Calculated properties

According to rev-vdW-DF2, orthorhombic GeS (space group Pnma, No. 62) (+2.4% isotropic strain within the (100) plane) has a CBM effective mass of 0.30 m0.
At the PET-OMat-S (machine-learned potential) level, Al<sub>2</sub>CuIr (space group P4/mmm, No. 123) shows a ΔE<sub>f</sub> of -0.6 eV per atom.
At the DFT-LDA level, Ca2CoSi2O7 (space group P-421m) (no spin) (remark: doubtful: it includes the strain energy of another functional's geometry) shows an energy relative to the ferromagnetically initialized state of 1321 meV per Co atom.
At the r²SCAN level, Mn<sub>2</sub>Pb<sub>2</sub>Si<sub>2</sub>O<sub>9</sub> (space group C222<sub>1</sub>, No. 20) shows a theoretical E<sub>g</sub> sampled on the k-grid (possibly larger than the full-zone gap, set to 0 when less than 0.1 eV) of 0.75 eV.
At the r²SCAN level, Rb3PdCoO4 (space group Cmcm) shows a net magnetization of 0.0 μB per atom.
At the DFT-LDA level, a nanosheet of SnO (uniaxial strain ε<sub>xx</sub> = +3%, x ∥ shortest lattice vector) shows an E<sub>vac</sub> − E<sub>CBM</sub> of 2.7 eV.
According to GGA-PBE, TiHfCN (space group P3m1, No. 156) (remark: without LO-TO splitting) has a highest optical phonon frequency at Γ of 705 cm-1.
According to GGA-PBEsol, ordered InP<sub>0.4</sub>Sb<sub>0.6</sub> (space group R3m, No. 160) (-1.5% isotropic strain within the (11-20) plane) has an a of 4.392 angstrom, a lattice parameter c of 53.58 angstrom, a ρ of 5.499 g/cm^3, an average nearest-neighbor distance ⟨d<sub>NN</sub>⟩ of 2.650 angstrom, a distance from indium to the closest atom in its first coordination shell of 2.524 angstrom and a d<sub>max</sub> from In to its first coordination shell of 2.803 angstrom.